Calculated properties

At the DFT-LDA level, the (110) surface of Fe2CoNiB2 (Fmm2) (3.5 Å film) shows a density of states within about 0.2 eV of the Fermi level of 0.971 states/eV per atom and a spin polarisation near the Fermi level of -47.90 %.
According to DFT-LDA, ordered Sn0.25Si0.75C (P-43m) has a density of 4.570 g/cm³, a mean distance to the nearest neighbour of 1.929 Å, a lattice constant a of 4.501 Å, a mean distance from Si to its 4 nearest neighbours of 1.906 Å and a mean distance from Sn to its 4 nearest neighbours of 2.092 Å.
According to DFT (PBE), BaEuSi4 (barium europium silicide) (P-3m1) has a lattice constant a of 4.038 Å and a lattice constant c of 9.825 Å.
At the DFT (PBEsol) level, ordered Sn0.25Si0.25Ge0.5 (P-4m2) shows a density of states within about 0.4 eV of the Fermi level of 0.059 states/eV per atom, a shear modulus (Hill average) of 40.79 GPa, a Young's modulus (Hill average) of 101.0 GPa, an energy of mixing from SiGe and SnGe in the F-43m structure of 43.21 meV/atom, a Poisson's ratio (Hill average) of 0.238 and a longitudinal speed of sound in a polycrystal of 4.909 km/s.